Computed values

Co2Cs3O5 (space group P2_12_12_1, #19) by r2SCAN+U → average volume per atom 19.8 A^3/atom
Fe2(AsO4)Cl (space group I41/a) by r2SCAN+U → average volume per atom 14.4 A^3/atom